[GAM] V₆IrNi (space group Pm3̄), Co_Ir center, 1 out of 4: density of states N(E) averaged over approximately EF ± 0.4 eV = 1.150 states/eV per atom
[GGA-PBEsol] ordered Hf₀.₅Ti₀.₅Mn₂ (space group F4̄3m): density of states N(E) averaged over approximately EF ± 0.4 eV = 1.213 states/eV per atom, spin polarization around the Fermi energy = 22.48 %, highest spin magnetic moment among all atomic sites = 0.682 Bohr magnetons
[r²SCAN] RuO₂ (space group Pa3̄), Gd_Ru center, 1 out of 8: density of states N(E) averaged over approximately EF ± 0.4 eV = 0.386 states/eV per atom, spin polarization around the Fermi energy = -31.05 %, total spin magnetic moment of the cell = 9.641 Bohr magnetons, highest spin magnetic moment among all atomic sites = 6.894 Bohr magnetons
[BEEF-vdW] Ga₃B₁₅P₁₇O (space group P31m): density of states N(E) averaged over approximately EF ± 0.4 eV = 0.069 states/eV per atom